When an O atom (bonded to 1 Ga and 3 Zn; 2.67 Å from the defect) at an O vacancy holding one H (charge -1; as H on metal; the missing O was bonded to 1 In, 1 Ga and 1 Zn; nearest metals Ga at 1.8 Å, Zn at 2.1 Å, In at 2.6 Å, Zn at 2.7 Å and Zn at 3.3 Å) in amorphous InGaZnO4 is calculated with r²SCAN (remark: such values missed their lab check; a learned potential made the glass; it may ionize in a larger cell; metals trap two of the electrons, and in HSE06 such forms are almost never as stable as charge +1; includes a lasting rearrangement of the glass; the sign means little, as η is near 1), the nuclear quadrupole coupling constant C_Q of ¹⁷O is 2.33 MHz and the quadrupole asymmetry parameter η is 0.99.